{"compound": "clean TiN(100) vs. a-SiO2 with 4.1 OH/nm²", "system": "initial uptake of trichloro(cyclopentadienyl)hafnium with no inhibitor, partial pressure of the precursor: 10 Pa", "method": "transition-state theory on optB88-vdW//r²SCAN+rVV10 (no better than guessing on published processes)", "remark": "r2SCAN+rVV10 missed its lab check on sticking probabilities; first steps on ideal surfaces, not a film's selectivity; one patch of a glass that a learned potential made; the slab has a lower form; this approach missed its lab check on selectivity; uptake on SiO2 may be too low; uptake on TiN(100) may be too high", "log10 of the uptake rate on TiN(100) over that on SiO2 (150 °C)": 0.2, "log10 of the uptake rate on TiN(100) over that on SiO2 (250 °C)": 1.0, "log10 of the uptake rate on TiN(100) over that on SiO2 (350 °C)": 0.8}